Calculated properties

- AgNCO (P2_1/m, #11), As_{N} center, 1 in 8: r2SCAN+D3(BJ) ΔE_sub 1.45 eV
- ordered Sr0.25Ca0.75Cu (P3m1, #156), Ag_{Cu} center (site 2 of 4), 1 in 16: r²SCAN ΔE_sub -0.07 eV
- ordered In0.5Al0.5P (Aem2, #39), Pb_{In} center (site 1 of 2), 1 in 8: HSE (remark: doubtful: it includes the strain energy of another functional's geometry) ΔE_sub 1.85 eV
- intermetallic YPtAuIn (F-43m, #216), Li_{Au} center, 1 in 8: r²SCAN ΔE_sub -0.08 eV
- ordered Hf0.25Zr0.25Ti0.5N (P4/mmm, #123), Ge_{Ti} center, 1 in 8: SCAN+rVV10 (remark: doubtful: it includes the strain energy of another functional's geometry) ΔE_sub 5.52 eV
- ZrTiSe4 (P2/m), Ta substituting for Zr, 1 in 4: rVV10 ΔE_sub 1.69 eV
- MnIr3 (I4/mmm), Fe substituting for Mn, 1 in 8: r²SCAN ΔE_sub 0.68 eV
- In3Al3P5As (P1, #1), Si_{In} center (site 2 of 3), 1 in 6: HSE (remark: doubtful: it includes the strain energy of another functional's geometry) ΔE_sub 1.47 eV
- intermetallic YAg7Al5 (C2, #5), Si_{Al} center (next to 6 Ag and 4 Al), 1 in 10: SevenNet-0 (machine-learned potential) ΔE_sub 0.56 eV
- barium lanthanum tantalum oxide (Ba2LaTaO6) (R-3, #148), Sb_{Ta} center, 1 in 4: SevenNet-l3i5 (machine-learned potential) ΔE_sub 4.69 eV
- stannite Cu2ZnSiTe4 (I-42m), Co substituting for Zn, 1 in 4: r2SCAN+rVV10 ΔE_sub 1.04 eV
- Y8Bi3SbTe4 (R-3m, #166), Se_{Te} center (site 1 of 2), 1 in 8: LDA (remark: doubtful: it includes the strain energy of another functional's geometry) ΔE_sub -0.58 eV
- ordered Sn0.25Ge0.75 (R-3m, #166), Al_{Sn} center, 1 in 8: LDA ΔE_sub -0.02 eV
- SrPd4In6 (I-42m), Zn substituting for Pd, 1 in 12: r2SCAN+SOC (remark: doubtful: it includes the strain energy of another functional's geometry) ΔE_sub 0.92 eV
- aluminum zirconium carbide (Al4Zr2C5) (R-3m, #166), As_{Al} center (site 2 of 2), 1 in 12: PET-OMat-S (machine-learned potential) ΔE_sub 2.30 eV
- copper aluminium ditelluride (I-42d, #122), Mn_{Al} center, 1 in 10: r2SCAN+rVV10 (remark: doubtful) ΔE_sub 0.40 eV
- niobium titanium molybdenum carbide (Nb2TiMoC4) (I-4m2, #119), Ag_{Mo} center, 1 in 4: r²SCAN ΔE_sub 4.79 eV
- aluminium orthovanadate (F-43m, #216), Ge_{V} center, 1 in 4: GGA-PBEsol ΔE_sub 5.24 eV
- VTiCN (R3m, #160), P_{N} center (next to 6 Ti), 1 in 8: GGA-PBEsol ΔE_sub 4.11 eV
- strontium niobium nitride (Sr2NbN3) (C2/c, #15), P_{N} center (site 3 of 4), 1 in 12: r2SCAN+D3(BJ) ΔE_sub 0.69 eV
- K2Li2ZrTe4 (C2), Sb substituting for Zr, 1 in 4: HSE ΔE_sub 3.55 eV
- TaPd (P4/nmm), Lu substituting for Pd, 1 in 16: optB88-vdW (remark: doubtful: it includes the strain energy of another functional's geometry) ΔE_sub 1.69 eV
- CaF2-type cobalt disilicide, Cd_{Co} center, 1 in 16: r2SCAN+rVV10 ΔE_sub 3.75 eV
- SrCuInS3 (Cmcm), I substituting for S (5-fold site), 1 in 18: PET-MAD-S 1.6+D3(BJ) (machine-learned potential) ΔE_sub 0.80 eV
- vanadium nickel silicide (V2NiSi2) (C2/m, #12), Cu_{Ni} center, 1 in 6: LDA (remark: doubtful: it includes the strain energy of another functional's geometry) ΔE_sub 1.04 eV
- niobium aluminum carbide (Nb3Al2C) (P4_132, #213), Ca_{Nb} center, 1 in 12: r2SCAN+rVV10 ΔE_sub 2.70 eV
- monoclinic InVO4 (C2/m), Al substituting for In (site 1 of 2), 1 in 4: HSE ΔE_sub -2.86 eV
- calcium ruthenium arsenide (CaRu2As2) (I4/mmm, #139), Sb_{As} center, 1 in 10: PET-OMAD-S (machine-learned potential) ΔE_sub 0.79 eV
- Zr2TiS3Se3, Sc_{Zr} center (next to 3 S and 3 Se) in a sheet, 1 in 6: PET-OMat-S (machine-learned potential) ΔE_sub 0.13 eV
- lithium nickel silicide (LiNi2Si) (Fm-3m, #225), Ge_{Si} center, 1 in 8: r²SCAN ΔE_sub 0.65 eV
- L10 CoPt (P4/mmm), Y substituting for Pt, 1 in 16: r²SCAN ΔE_sub 0.29 eV
- Sc8P3S4O (R-3m, #166), I_{S} center (site 1 of 2), 1 in 8: PET-OMat-S (machine-learned potential) ΔE_sub 2.04 eV